Task: estimate the LDA result for a two-dimensional (2D) nanosheet of Mo$_2$S$_2$SeTe (Pm, no. 6) (2 layers) (remark: doubtful).
Answer: electron affinity χ 4.05 eV